Computed values

According to PBE0-D3(BJ)/SMD//B3LYP-D4, the breaking of the Si-O bond in Si(OH)$_3$-OB(OH)$_3$⁻ (a model cluster for borosilicate glass) by OH⁻ in aqueous solution (3 additional explicit water molecules, 1 M etchant, associative mechanism) (remark: this method missed its lab check; continuum solvation is poor at so high a charge) has a Gibbs free energy barrier at 25 °C (largest rise from the reactants or any preceding minimum) of 69.3 kJ/mol and a lg(k/s⁻¹) per bond from Eyring theory at 25 °C and c(etchant) = 1 mol/L of 0.7.

According to rev-vdW-DF2//r2SCAN+rVV10, the reaction [C2H5O]* + Ru(EtCp)2 → EtCp* + [C2H5O]Ru(EtCp) (Ru(EtCp)2 = bis(ethylcyclopentadienyl)ruthenium) at a full inhibitor layer of ethanol (bound by EtOH → C2H5O* + ½ H2; 4.7 per nm²) on bare Cu(111) slab (lateral cell area: 1.48 nm²) (remark: not checked against measurements; from a constrained structure, not a true saddle) has an apparent barrier (transition state vs. separated reactants) of 1.83 eV and a ΔE‡ (from the adsorbed state) of 2.34 eV.

According to harmonic transition-state theory on r2SCAN+rVV10//rev-vdW-DF2, the elementary step CH$_2$CHC(O)CHCCC* + O* → CH$_2$CC(O)CHCCC* + OH* on Ir(211) (remark: the same calculation in rev-vdW-DF2 missed its lab check on barriers; the barrier may be far too high, as the path may not begin at the reactant's lowest pose) has a log10 of the forward rate constant in s⁻¹ at 200 °C, per site at unit coverages of -10.4, a log10 of the forward rate constant in s⁻¹ at 300 °C, per site at unit coverages of -6.1, a log10 of the forward rate constant in s⁻¹ at 400 °C, per site at unit coverages of -3.1 and a base-10 logarithm of the per-site reverse rate constant in s⁻¹ at 300 °C and unit coverages of -3.2.

At the r2SCAN+rVV10//rev-vdW-DF2 level, an adlayer of atomic I on Al-terminated NiAl(100) (1.0 nm² cell) (remark: not checked against measurements) shows an average formation energy per adsorbed species at 1.0 per square nanometre, relative to I2 in the gas phase of -2.42 eV, an average formation energy per adsorbed species at 2.0 per square nanometre, relative to I2 in the gas phase of -2.44 eV, an average formation energy per adsorbed species at 3.0 per square nanometre, relative to I2 in the gas phase of -2.43 eV, an average formation energy per adsorbed species at 4.0 per square nanometre, relative to I2 in the gas phase of -2.43 eV, an average formation energy per adsorbed species at 5.0 per square nanometre, relative to I2 in the gas phase of -2.37 eV and an average formation energy per adsorbed species at 6.0 per square nanometre, relative to I2 in the gas phase of -2.30 eV.